| compound | space group | case | functional | remark | result |
|---|---|---|---|---|---|
| La2WO4(TeO3)2 | C2/c | - | r2SCAN | - | 5d-projected electron count per La site in the occupied bands 1.1; DOS-weighted average of E − E$_{VBM}$ over occupied La 5d states -3.00 eV; 4f-projected electron count per La site in the occupied bands 0.2; DOS-weighted average of E − E$_{VBM}$ over occupied La 4f states -2.01 eV; 5d-projected electron count per W site in the occupied bands 3.1; DOS-weighted average of E − E$_{VBM}$ over occupied W 5d states -3.98 eV |
| ZrCo$_5$B$_2$ | Immm | - | r2SCAN | - | average net Bader charge per Zr atom 1.73 e; average net Bader charge per Co atom -0.07 e; average net Bader charge per B atom -0.68 e |
| Y$_2$CoPt$_3$Ga$_4$ | P$\bar{4}$m2 | - | r2SCAN | - | bulk elastic modulus 127 GPa |
| ScMgPd$_2$Al$_4$ | Amm2 | - | r2SCAN | - | average net Bader charge per Sc atom 1.56 e; average net Bader charge per Mg atom 1.59 e; average net Bader charge per Pd atom -3.42 e; average net Bader charge per Al atom 0.92 e |
| YCu$_4$P$_2$ | P4$_2$/mnm | - | r2SCAN | - | volume-normalized absorption cross section of a small nanosphere in water (400–700 nm) 13 μm²/μm³; volume-normalized absorption cross section of a small nanosphere in water (700–1350 nm) 7.1 μm²/μm³ |
| RbCaBi | P4/nmm | - | r2SCAN+rVV10 | - | electron eff. mass (ab plane) 0.18 m₀; electron mass parallel to the c-axis 0.24 m₀ |
| Nb3RhN | Cmcm | - | r2SCAN | - | average Bader volume per Nb atom 14.2 Å^3; average Bader volume per Rh atom 20.6 Å^3; average Bader volume per N atom 10.0 Å^3 |
| SrAuInGa$_2$ | Imm2 | - | r2SCAN | - | 4s-projected electron count per Ga site in the occupied bands 1.2; mean energy of the filled gallium 4s states measured from the Fermi level -6.18 eV; 4p-projected electron count per Ga site in the occupied bands 2.4; mean energy of the filled gallium 4p states measured from the Fermi level -2.98 eV |
| DySBr | Pmmn | - | r2SCAN+rVV10 | - | conduction-band effective mass 0.74 m₀ |
| Sc$_6$GeAs$_2$S$_3$ | C2/m | - | r2SCAN | metallic, and in good metals electrons carry most of the heat | bulk modulus divided by modulus of rigidity 1.45; longitudinal sound velocity v$_L$ 6.50 km s⁻¹; transverse sound velocity 3.90 km s⁻¹; average acoustic velocity 4.31 km s⁻¹; T$_D$ 479 K; κ$_L$,min 1.1 W m-1 K-1 |
| Fe$_2$ScCl$_8$ | Cm | - | r2SCAN+U+rVV10 shifted to the HSE06 gap | - | calculated E$_{onset}$ − E$_g$ 0.06 eV; threshold energy for direct absorption of 10 per micrometer 1.68 eV; α$_{dir}$(589 nm) 0.096 per μm; maximum theoretical PV efficiency for a 0.5-micrometer-thick absorber (direct absorption only) 14.8 % |
| Hf2ZrFeIr2Al3 | Cm | - | r2SCAN | - | 5d-projected electron count per Ir site in the occupied bands 8.0; mean energy of the filled iridium 5d states measured from the Fermi level -3.26 eV; 3p-projected electron count per Al site in the occupied bands 2.3; mean energy of the filled aluminum 3p states measured from the Fermi level -3.11 eV |
| Ba8La | I4/mmm | - | r2SCAN | - | plasma frequency 1.86 eV; rms band velocity at the Fermi level 3.14 ×10⁵ m/s; λ × ρ$_0$ 47.3 ×10⁻¹⁶ Ω m²; minimum unscreened plasma frequency 1.83 eV; largest intraband plasma frequency 1.92 eV; ρ × λ (best axis) 43.8 ×10⁻¹⁶ Ω m² |
| TlIrCl$_6$ | C2 | - | r2SCAN+rVV10 | - | formation energy -0.9 eV/atom |
| Na$_3$SrEu$_2$Bi$_3$ | Amm2 | recoil-free γ-ray resonance absorption by europium-151 | r2SCAN+rVV10 | - | chemical isomer shift of europium with respect to EuF$_3$ -11.7 mm/s; quadrupole coupling eQV_zz at the Eu site 11.89 mm/s; Eu-site V$_{zz}$ 9.46 ×10²¹ V/m²; EFG asymmetry parameter η at the Eu site 0.06 |
| BiCoVO5 | P-1 | - | r2SCAN+U | - | cell volume per atom 14 Å³/atom |
| Bi$_2$Se$_2$S | R$\bar{3}$m | - | r2SCAN+rVV10 | - | electron effective mass for density of states calculations 0.19 m₀; conduction band effective density of states N$_c$ at 300 K 2.2e+18 cm⁻³; energy separation to the next conduction band 1.09 eV; hole effective mass m$_p$* 0.35 m₀; m$_{dh}$* 0.32 m₀; VB effective density of states at 300 K 4.6e+18 cm⁻³ |
| FrFeI3 | C2/c | - | HSE06 | - | calculated energy gap 3.3 eV |
| Tl$_3$IBr$_2$ | P$\bar{3}$m1 | - | r2SCAN shifted to the HSE06 gap with spin–orbit coupling | - | long-wavelength index of refraction 2.34; electronic dielectric constant 5.48; refractive index at 589 nm 2.57; birefringence Δn at long wavelengths 0.006; birefringence Δn at 589 nm 0.008; threshold energy for direct absorption of 1 per micrometer 2.38 eV |
| Cs$_2$AgNbS$_4$ | Fddd | - | r2SCAN+rVV10 | - | Nb-site V$_{zz}$ 1.36 ×10²¹ V/m²; EFG asymmetry parameter η at the Nb site 0.09; Nb quadrupolar coupling constant C$_Q$ (absolute value) 10.5 MHz; highest Nb NQR frequency 1.76 MHz; S-site V$_{zz}$ 4.48 ×10²¹ V/m²; EFG asymmetry parameter η at the S site 0.48 |
| RuO4 | C2/c | 99Ru Mössbauer spectrum | r2SCAN+rVV10 | - | isomer shift (IS) at the Ru site relative to Ru metal 1.07 mm/s; quadrupole coupling eQV_zz at the Ru site -0.02 mm/s; Ru-site V$_{zz}$ -0.25 ×10²¹ V/m²; EFG asymmetry parameter η at the Ru site 0.67 |
| palmierite-type strontium orthovanadate | - | - | r2SCAN | - | V-site V$_{zz}$ -0.84 ×10²¹ V/m²; EFG asymmetry parameter η at the V site 0.00; V quadrupolar coupling constant C$_Q$ (absolute value) 1.05 MHz; highest V NQR frequency 0.226 MHz |
| InVF6 | P-31c | - | r2SCAN+U | - | magnetic moment at the V site 1.55 μB |
| BaPdCu | P$\bar{6}$m2 | - | r2SCAN | - | shortest Pd–Cu distance 2.54 Å; shortest Ba–Pd distance 3.39 Å |
| Ba$_2$Gd(BO$_3$)$_2$Cl | P2$_1$/m | - | r2SCAN | - | net spin moment 0.0 μB/atom |
| ZnMo$_2$O$_7$ | P2$_1$ | - | r2SCAN | - | m*$_h$,a 1.9 m₀; hole effective mass along b 15 m₀ |
| Mg$_3$Zn$_2$Al | Fd$\bar{3}$m | - | r2SCAN | - | Zn quadrupolar coupling constant C$_Q$ (absolute value) 5.16 MHz; highest Zn NQR frequency 1.55 MHz; Al-site V$_{zz}$ -1.23 ×10²¹ V/m²; EFG asymmetry parameter η at the Al site 0.00; Al quadrupolar coupling constant C$_Q$ (absolute value) 4.34 MHz; highest Al NQR frequency 1.30 MHz |
| ternary skutterudite Co$_2$Sn$_3$Se$_3$ | - | - | r2SCAN with spin–orbit coupling | - | spin-orbit-induced spin splitting in the valence band 0.00 meV; valence-band linear Rashba/Dresselhaus spin-splitting coefficient 0.00 eV Å; spin splitting Δ$_{CB}$ 0.00 meV; conduction-band spin-splitting coefficient α 0.00 eV Å |
| NaPr(SeO$_4$)$_2$ | P$\bar{1}$ | - | r2SCAN | 4f levels left out | energy above the ground-state hull 0.0 meV atom⁻¹; density 4.37 g/cm3 |
| Fr$_5$PaO$_5$ | C2/m | - | r2SCAN+rVV10 shifted to the HSE06 gap | - | long-wavelength index of refraction 1.95; electronic dielectric constant 3.81; refractive index at 589 nm 2.01; birefringence Δn at long wavelengths 0.105; birefringence Δn at 589 nm 0.137; threshold energy for direct absorption of 1 per micrometer 2.94 eV |
| NiRh$_4$AuGa$_2$ | P4/mmm | - | r2SCAN | - | magnetic moment at the Ni site 1.12 μB; magnetic moment at the Rh site 0.46 μB; magnetic moment at the Au site 0.06 μB |
| Ca$_2$PuZrN$_4$ | P2/m | - | r2SCAN | - | cell volume per atom 14 Å³/atom |